polar orthorhombic (Pca21) HfO2 with Sr on 3.12% of the cation sites and compensating vacancies on 1.56% of the O sites, (111) film, 0% biaxial strain, Hf31SrO63 SQS cell, homogeneous polarization switching via Pbcm with O crossing the cation planes by r²SCAN+rVV10 (remark: not checked against measurements) => ΔEsw (switching barrier) 161.7 meV per formula unit, energy of the switched state relative to the initial state, with the dopant sites unchanged -0.1 meV per formula unit, ½ΔP on switching, c-axis component 65.9 μC/cm2, spontaneous polarization along the film normal 38.4 μC/cm2
wurtzite-type Al0.75Sc0.25N with gallium substituted on 16.7% of the cation sites, (0001) film, biaxial strain ε = +2%, one Al28Sc12Ga8N48 quasirandom cell, lowest-lying unconstrained +P to −P path found, 48 f.u. by r2SCAN (remark: not checked against measurements) => ΔEsw (switching barrier) 62.4 meV per formula unit
Y- and Nb-codoped o-HfO2 (Pca2₁), Y at 3.12% and Nb at 3.12% of the cation sublattice, stress-free, single Hf30YNbO64 special quasirandom structure, collective polarization reversal through the Pbcm intermediate with oxygen crossing the cation planes by r2SCAN (remark: not checked against measurements) => ΔEsw (switching barrier) 176.1 meV per formula unit, energy of the switched state relative to the initial state, with the dopant sites unchanged 0.5 meV per formula unit, ½ΔP on switching, c-axis component 69.3 μC/cm2
polar o-phase of HfO2 (Pca2₁), -1% biaxially strained (111) film, homogeneous polarization reversal by polar/spacer layer interchange by LDA (remark: not checked against measurements; the band's highest image may be no saddle; another path to the same state is lower) => ΔEsw (switching barrier) 106.3 meV per formula unit